Simulation summary

InGa4NAs4 (R3m, #160), neutral vacant Ga site (Va(Ga)) (site 1 of 4), 40-atom host supercell, chemical potentials taken from the elemental phases by SCAN+rVV10 (remark: doubtful: it includes the strain energy of another functional's geometry) → formation energy 3.14 eV
H2Ti6O13 (C2/m, #12), neutral vacant Ti site (Va(Ti)) (site 2 of 3), 42-site supercell by HSE06 (remark: doubtful: the cell isn't fully relaxed) → calculated widest gap near the Fermi level 2.088 eV, calculated gap between filled and empty levels 2.088 eV, net spin moment of the cell 0.000 μB, largest spin moment on one atom 0.773 μB
RuPtNiAl3 (P4mm, #99), neutral antisite Ni on the Pt sublattice (Ni(Pt)), 24-atom host supercell, chemical potentials taken from the elemental phases by PBEsol → formation energy 0.75 eV
Al2AsSb(010) slab (Pmc2_1, #26), 21.7 Å thick film by r2SCAN → ionization potential 5.01 eV